Simulation summary

The aluminum–sulfur complex (Al_Si–S_O) in α-quartz silicon(IV) oxide (space group P3_221, trigonal) (charge state +3, C1 symmetry) was studied in RPBE at r2SCAN's lattice (remark: the structure may be metastable in r2SCAN), where its smallest bond length r(S–O) at the defect centre equals 1.587 Å.
Within r2SCAN, the sodium–sulfur complex (Na_Zn–S_O) in ZnO (zinc monoxide) (charge state +1, C1 symmetry) is found to have a d(S–O) at the defect of 1.722 Å and a net integrated spin magnetization of 0 Bohr magnetons.